## bare silicon (100) surface with p(2×2) buckled dimers, reaction ZrCp(NMe2)3 → Zr(C5H5)(NMe2)2* + NMe2* (dissociative adsorption), 1.18 nm² supercell
r2SCAN+rVV10 results
product bond length r(Zr–Si) for the newly formed bond: 2.69 Å
product bond length r(N–Si) for the newly formed bond: 1.74 Å